ε1-Cu3Ge, single sodium impurity atom by DFT (r2SCAN) => enthalpy of solution of Na substituting for Ge 1.20 eV, enthalpy of solution of Na substituting for Ge at the solubility limit 1.62 eV, volume change per Na atom substituting for Ge 3.9 Å³, solute–vacancy binding energy of Na substituting for Ge 0.19 eV